Computed values

Task: estimate the r2SCAN+D3 result for K₂PtBr₆ in P2₁/c.
Answer: ρ 4.67 g/cm^3 and signed distance to the hull of all other phases (positive above) -92 meV atom⁻¹
As measured, K2PtBr6 (Fm-3m) has a density of 4.66 g/cm³.

Q: What does r²SCAN give for MgTa₂S₄ in Pnnm?
A: The ρ is 6.82 g/cm^3, the signed distance to the hull of all other phases (positive above) is -3 meV atom⁻¹ and the cohesive energy per atom is 5.59 eV/atom.